First-principles data

At the HSE06 level, C3Ge2Si (Imm2) (remark: doubtful: it includes the strain energy of another functional's geometry) shows a formation energy of 0.50 eV/atom. According to WC, PbLiCa (I4/mmm) has a formation energy of -0.43 eV/atom. According to HSE06, CoAuP (P4/nmm) has a formation energy of 0.06 eV/atom. According to r2SCAN, In4Se5S (Pm) has a formation energy of -0.69 eV/atom. According to LDA, BaPt3B2 (P6/mmm) (remark: doubtful: it includes the strain energy of another functional's geometry) has a formation energy of -0.40 eV/atom. At the PBEsol level, Ga3Al4P6As (R3m) shows a formation energy of -0.49 eV/atom. According to r2SCAN+rVV10+SOC, Si9C (R3m) has a formation energy of 0.19 eV/atom. According to r2SCAN+D3(BJ)+SOC, La2RhZnC (P4/mmm) has a formation energy of -0.41 eV/atom. At the SevenNet-l3i5 (machine-learned potential) level, Ti8CN (Fm-3m) shows a formation energy of -0.54 eV/atom. At the r2SCAN level, Hf2GaGe3 (R-3m) shows a formation energy of 0.05 eV/atom. At the PBEsol level, Ag2Te2S (C2/m) shows a formation energy of 0.03 eV/atom. At the SCAN level, InCuPtSc (F-43m) shows a formation energy of -0.79 eV/atom. At the LDA level, Ge7Sn3 (Imm2) shows a formation energy of 0.05 eV/atom. At the HSE06 level, Sn2Zn2P3Sb (C2) shows a formation energy of -0.19 eV/atom. According to LDA, PtSiO3 (C2/m) (remark: doubtful: it includes the strain energy of another functional's geometry) has a formation energy of -1.85 eV/atom. According to rev-vdW-DF2, RuZr2N3 (P-3m1) (remark: doubtful: it includes the strain energy of another functional's geometry) has a formation energy of -1.22 eV/atom. At the LDA level, Zn4Cd2S5Se (R3m) shows a formation energy of -0.79 eV/atom. According to HSE06, Al2GaP2As (Imm2) has a formation energy of -0.63 eV/atom. At the HSE06 level, Ca5Sr3N4Se (Cm) shows a formation energy of -0.83 eV/atom. At the LDA level, Sn2Pd2AuSb (R-3m) (remark: doubtful: it includes the strain energy of another functional's geometry) shows a formation energy of -0.24 eV/atom. According to PBEsol, Mo2GeN (P63/mmc) (remark: doubtful: it relaxed to a cell whose proportions differ from the given one's by over 8%) has a formation energy of -0.19 eV/atom. At the PBEsol level, MoZr5Si4 (P4/m) shows a formation energy of -0.91 eV/atom. At the AM05 level, Li2SrSiO4 (I-42m) (remark: doubtful: it includes the strain energy of another functional's geometry) shows a formation energy of -2.65 eV/atom. According to LAK, WMoNi2Ge4Si4 (C222) (remark: doubtful: it includes the strain energy of another functional's geometry) has a formation energy of 0.31 eV/atom. At the OFR2 level, RuWNbC (P-6m2) shows a formation energy of -0.18 eV/atom. At the r2SCAN+D3(BJ)-ATM level, NaRbBi2Te4 (C2) (remark: doubtful: it includes the strain energy of another functional's geometry) shows a formation energy of -0.59 eV/atom. According to optB88-vdW, NiFe3Zr8 (P422) has a formation energy of -0.24 eV/atom. According to HSE06, Nb2O3 (C2/c) (remark: doubtful: it includes the strain energy of another functional's geometry) has a formation energy of -2.40 eV/atom. At the HSE06 level, AlNb (Pnma) shows a formation energy of -0.34 eV/atom. According to AM05, In7N3Sb4 (R3) (remark: doubtful: it includes the strain energy of another functional's geometry) has a formation energy of 0.08 eV/atom. According to HSE06, CuRh3Al4 (Im-3m) has a formation energy of -1.04 eV/atom. At the SCAN level, RhTiAs (F-43m) shows a formation energy of -1.09 eV/atom.